Simulation summary

| Compound | Space group | Case | Theory | Na vacancy migration barrier from a machine-learned potential [eV] |
|---|---|---|---|---|
| NaMgAlF6 | Imma | ion: Na, by: vacancy, directions: 1 | a learned potential (on structures that it relaxed and DFT didn't) | 0.19 |